First-principles data

W2VS5Te (space group P3m1), on the lattice of W2ZrS5Te by r2SCAN+D3(BJ) -> calculated band gap 0.00 eV